Computed values

| Formula | Case | Method | Remark | Result |
|---|---|---|---|---|
| bare β-Mo2N(001) | reaction HfCl4 → HfCl3* + Cl*, 1.44 nm² cell | r²SCAN+rVV10 | not checked against measurements; r2SCAN+rVV10's magnetism here may be an artefact; the product is barely a minimum; the slab has a lower form | reaction energy to the adsorbed products, relative to the separated reactants -3.23 eV |
| clean (0001) facet of Ru | reaction CCTBA → Co2(CO)5(C6H10)* + CO* (CCTBA = dicobalt hexacarbonyl tert-butylacetylene) at a full inhibitor layer of aniline (bound by aniline → C6H6N* + ½ H2; 1.9 per nm²), 1.57 nm² cell | rev-vdW-DF2//r²SCAN+rVV10 | not checked against measurements; other bonds change too | reaction energy to the adsorbed products, relative to the separated reactants -3.94 eV |
| bare TiN(100) | reaction C12H28NSi* + H2 → SiMe2(nOct)(NMe2) + H* at a full inhibitor layer of (dimethylamino)dimethyl(octyl)silane (bound by SiMe2(nOct)(NMe2) → SiC12H28N* + ½ H2; 1.1 per nm²), 1.78 nm² cell | rev-vdW-DF2//r²SCAN+rVV10 | r2SCAN+rVV10 missed its lab check on layers' densities and losses; the reference surface relaxed to a lower form | reaction energy to the adsorbed products, relative to the separated reactants -0.44 eV; reaction energy from the separated reactants to the separated products 1.45 eV; E_des of the gaseous product 1.89 eV |
| clean (111) facet of Rh | reaction Hf(NMe2)4 → C8H23HfN4* + H* (by C-H scission; Hf(NMe2)4 = tetrakis(dimethylamido)hafnium) at a full inhibitor layer of aniline (bound by aniline → C6H6N* + ½ H2; 3.0 per nm²), 0.99 nm² cell | rev-vdW-DF2//r²SCAN+rVV10 | not checked against measurements; a product has no bond to the surface, and might desorb; its electronic state is in doubt; r2SCAN+rVV10's magnetism here may be an artefact | reaction energy to the adsorbed products, relative to the separated reactants -0.07 eV |